ZnN6 (space group C2), uniaxial [100] strain of +2% | r2SCAN meta-GGA (remark: doubtful: two programs disagree under PBEsol) | unit cell dimension c 7.096 angstrom | d_min(N–first shell) 1.133 angstrom
TlPF6 (space group R-3m), (0001) in-plane biaxial strain of +1.6% | WC | calculated lowest direct band-gap energy E_dir 6.263 eV
CdCN2 (space group R-3m), biaxially strained by +1% in the (0001) plane, cell otherwise fixed | r2SCAN meta-GGA | average nearest-neighbor distance 1.519 angstrom | d_min(N–first shell) 1.229 angstrom | maximum first-shell N–neighbour separation r_max 1.229 angstrom
ScZn3GaSe6 (space group R3m) | GGA-PBEsol (remark: without LO-TO splitting) | highest phonon wavenumber at q = 0 (without LO–TO splitting) 290 cm-1